Compound	Symmetry	Functional	Density of states within about 0.4 eV of the Fermi energy [states/eV per atom]	VRH shear modulus G [GPa]	Aggregate Young's modulus Y (VRH) [GPa]	Enthalpy of mixing ΔH_mix from the Cm end members LaY3Si4 and Y3LuSi4 [meV atom⁻¹]	ν_H	Isotropic aggregate V_P [km s⁻¹]
LaY6LuSi8	Cm	r2SCAN meta-GGA	0.573	62.01	150.2	-2.026	0.211	5.807